formula, symmetry, system, functional, remark, result
SnSSe, "P3m1, no. 156", -0.8% biaxial strain in the (0001) plane, PBEsol+D3, doubtful: the gap is so narrow that the bands may be inverted, reciprocal of the direction-averaged inverse hole effective mass 0.564 mₑ
MnPt₃O₈, "C2/m, no. 12", -0.75% biaxial strain in the (001) plane, PBE, -, first-shell Pt bond distance (max.) 2.034 angstrom; strain perpendicular to the (001) plane 0.909 %
KYZr₂O₆, "Amm2, no. 38", -, PBEsol, -, reciprocal of the direction-averaged inverse hole effective mass 1.633 mₑ
Ga₃AlN₂As₂, "Cmm2, no. 35", +0.5% biaxial strain in the (001) plane, PBEsol, -, first-shell Ga bond distance (max.) 2.073 angstrom; strain perpendicular to the (001) plane -0.631 %
TaTiWMo, Pmmn, -1.5% uniaxial strain along [100], PBEsol, -, "density of states N(E) averaged over approximately E_F ± 0.2 eV 0.995 states/eV per atom; strain-induced change in total energy 2.818 meV/atom; uniaxial stress (+ tensile, − compressive) -3.626 GPa"
SnZnO2, R3m, -, MACE-MPA-0 (machine-learned potential), without LO-TO splitting, ω_max(Γ) 451 cm^-1
ZnGaAlO₄, "Imma, no. 74", -1.2% biaxial strain in the (001) plane, PBEsol, -, atomic volume 9.8 Å³ per atom
GeAs2STe3, Imm2, at 3 GPa, rSCAN, -, atomic volume 25.6 Å³ per atom